| formula | symmetry | case | functional | remark | result |
|---|---|---|---|---|---|
| Ga2IBr | C2/m, No. 12 | - | LDA | - | calculated band gap 0.2 eV |
| intermetallic NbCu5 | F-43m, No. 216 | - | PBEsol | - | volume 12 Å³/atom |
| intermetallic IrRh2Zn | I-4m2, No. 119 | - | LDA | - | density of states within about 0.2 eV of the Fermi level 0.662 states/eV per atom; mean Fermi velocity 3.823 10⁵ m/s |
| Ga2AlBAs4 | R3m, No. 160 | - | r2SCAN | - | formation energy -0.3 eV/atom |
| intermetallic TiTaCr4 | F-43m, No. 216 | - | HSE03+SOC | - | volume 13 Å³/atom |
| SnBiO2Cl | I4mm, No. 107 | - | rev-vdW-DF2 | - | volume 19 Å³/atom |
| Mg2Zn3S2SeTe2 | Cm, No. 8 | - | PET-OMat-S (machine-learned potential) | - | bulk modulus 48 GPa |
| BeCd2Te3 (beryllium cadmium telluride) | Cc, No. 9 | - | PBEsol | without LO-TO splitting | highest zone-center phonon 442 cm-1 |
| Zr4SiGe7 | Cm, No. 8 | - | PBEsol | - | volume 18 Å³/atom |
| Lu2In3Ga3N8 (lutetium indium gallium nitride) | P3m1, No. 156 | in the unit cell of Sc2In3Ga3N8 | r2SCAN | - | lowest optical phonon at the zone centre (negative if imaginary) 31.27 cm⁻¹ |
| intermetallic BaLaZn2Sn2 | P-3m1, No. 164 | - | HSE06 | - | bulk modulus 48 GPa |
| HgTl2PbCl4 (mercury thallium lead chloride) | C2/m, No. 12 | under biaxial strain of -3% in the (100) plane | TASK | - | calculated band gap 3.3 eV |